Simulation summary

With PBEsol+SOC, we obtain for CuNi2 (space group P-3m1) (-1.5% isotropic strain within the (0001) plane) a net moment of 0.3 μB/atom.